Formula; Case; Functional; Remark; NQCC C_Q for Ga-71 [MHz]
a-InGaZnO4 obtained at a quenching rate of 3 K ps⁻¹; "Ga atom (bonded to 5 O; 3.65 Å from the defect) at interstitial H (charge +1; as a hydroxyl; nearest metals Zn at 2.4 Å, In at 2.6 Å, In at 2.7 Å, In at 2.8 Å and In at 2.8 Å)"; LAK on r2SCAN geometries; "such values missed their lab check; a learned potential made the glass"; 16.4